Computed values

| Compound | Theory | Result |
|---|---|---|
| NiO/MgO/MgO/Ag(100) at −0.2% strain | VASP (PBE+U) | work function 3.67 eV; E_ord 48.0 meV; work of separation 0.398 J/m² |
| Ag(100)\|NiO\|NiO\|NiO at +0.3% strain | Our DFT code (PBE) | work function 4.23 eV; E_ord 143 meV; film stress–thickness product 4.07 N/m; work of separation 0.936 J/m² |
| Ru/Co2/Re1 | spin-polarised PBEsol | work function 5.43 eV; work per unit area to detach the cap 7.00 J/m² |
| MnO/MgO/Mo(100) under 1.2% compressive strain | VASP (PBE+U) | work function 2.25 eV; E_ord 12.1 meV; work of separation 2.14 J/m² |
| platinum (100) coated in sequence with MgO, NiO and MgO at −1.2% strain | VASP (PBE+U) | work function 3.71 eV; E_ord 79.4 meV; work of separation 0.695 J/m² |
| Ag(100)\|NiO\|ZnO\|NiO at +0.7% strain | PBE+U | work function 3.64 eV; E_ord 74.1 meV; film stress–thickness product -1.46 N/m; work of separation 0.506 J/m² |
| Au(100)\|MgO\|NiO\|MgO at −1% strain | PBE+U | work function 3.64 eV; E_ord 78.7 meV; work of separation 0.344 J/m² |
| Mo(100)\|CaO\|MnO\|MgO at −2% strain | Our DFT code (r2SCAN) | work function 2.40 eV; E_ord 66.8 meV; film stress–thickness product -7.59 N/m; work of separation 1.83 J/m² |
| Os (substrate)/Co3/Cu2 (cap) strained by −0.8% | spin-polarised PBEsol | work function 4.63 eV; work per unit area to detach the cap 3.77 J/m² |
| Au(100)/NiO/NiO heterostructure at a strain of +1.5% | VASP (PBE+U) | work function 3.92 eV; E_ord 40.9 meV; work of separation 0.367 J/m² |
| Os/Co2/Re1/Ag1 at +0.5% strain | Quantum ESPRESSO (ultrasoft) | work function 4.78 eV; work per unit area to detach the cap 6.27 J/m² |
| Pt/Co3/Rh1/Ag1 stack under −2.5% strain | spin-polarised PBEsol | work function 4.78 eV; work per unit area to detach the cap 5.46 J/m² |
| Pd(100)\|MgO\|NiO\|MgO at −0.65% strain | PBE+U | work function 3.49 eV; E_ord 108 meV; film stress–thickness product -26.3 N/m; work of separation 0.685 J/m² |
| Au(100)/MgO/MnO stack at a strain of −2% | VASP (PBE+U) | work function 3.72 eV; E_ord -94.0 meV; film stress–thickness product -7.61 N/m; work of separation 0.839 J/m² |
| MnO/MgO/Ag(100) | VASP (PBE+U) | work function 2.87 eV; E_ord 44.9 meV; film stress–thickness product -4.79 N/m; work of separation 0.411 J/m² |